DFT results

At the optB88-vdW level, an Al atom occupying a Sn lattice site (Al_Sn) in a sheet of SnZrS₂Se₂ (doped with 25% aluminum, biaxially strained in-plane by -0.5%) shows a density of states within about 0.4 eV of the Fermi level of 0.334 states/eV per atom.
According to LAK, a Pd atom occupying a Ca lattice site (Pd_Ca) in Ca₂Al₂O₅ (dicalcium aluminate) [Ima2, no. 46] (dopant: Pd, 25%) has a computed gap between filled and empty levels of 1.138 eV.
At the r2SCAN+SOC level, the neutral Au vacancy (V_Au) in Cu₂AuSiS₄ [I4̄2m, no. 121] (32-atom supercell, referenced to the pure elements) (remark: doubtful: it includes the strain energy of another functional's geometry) shows a formation energy of 0.18 eV.
At the r2SCAN+SOC level, an In atom occupying a Hg lattice site (In_Hg) (4-fold site) in Hg₁₉Cs₅ [I4/m, no. 87] (1 in every 19 substituted) (remark: doubtful: it includes the strain energy of another functional's geometry) shows a substitution energy of 0.38 eV.
At the mTASK level, a 2D sheet of YSI [Pmmn, no. 59] (2L) shows an electron affinity of 2.94 eV.
At the DFT (r2SCAN) level, Ge5Si [P31m] shows a formation energy of 0.02 eV/atom.
At the DFT-LDA level, CrMo₂WN₄ [P6̄m2, no. 187] shows a density of states within about 0.2 eV of the Fermi level of 0.514 states/eV per atom.
According to hybrid DFT (HSE06), a (100) film of CdCoOS (about 11 Å thick (on the ordered crystal's own axes), with Ca for the outermost Cd) (remark: doubtful: the cells may differ in a second way, such as a distortion that only some of them made, so their differences needn't come from the stated change) has a computed band gap of 1.39 eV.
At the hybrid DFT (HSE06) level, a neutral C interstitial (Cᵢ) in GaZn₂Rh [P6₃/mmc, no. 194] (simulation box of 32 atoms) shows a density of states within about 0.4 eV of the Fermi level of 0.218 states/eV per atom.
At the r2SCAN+rVV10 level, the (11-20) surface of MgY2CoO6 [R-3] (10.8 Å film) shows a largest spin moment on one atom of 2.121 μB.
According to DFT (PBEsol), Ba2ZnCdO2S2 [Cm] has a mean distance from Cd to its nearest neighbour of 2.125 Å and a mean distance from Zn to its nearest neighbour of 1.888 Å.
According to DFT (r2SCAN), the neutral Hf vacancy (V_Hf) (site 1 of 2) in ordered Hf₀.₇₅Zr₀.₂₅Ru [Pmmm, no. 47] (32-atom supercell, referenced to the pure elements) has a formation energy of 4.27 eV.
According to DFT (PBEsol), a Se atom occupying a Br lattice site (Se_Br) in vacancy-ordered double perovskite cesium tellurium bromide (1 in every 24 substituted) has a substitution energy of 2.30 eV.
At the hybrid DFT (HSE06) level, the (100) surface of CuTa2O6 [P-1] (3.6 Å film) (remark: not the ground state) shows an ionization energy of 7.42 eV.
At the DFT (r2SCAN) level, Sn₂Nb [I4/mcm, no. 140] shows a lattice constant a of 6.955 Å, a lattice constant c of 5.571 Å, a density of 8.142 g/cm³, a mean distance to the nearest neighbour of 2.903 Å and a shortest distance between two atoms of 2.785 Å. In the lab, Sn2Nb (Fddd) shows a density of 8.08 g/cm³.
According to DFT (r2SCAN), the (11-20) surface of Sc4PtCu2Al [R-3m] (6.9 Å film) has a work function of 3.76 eV.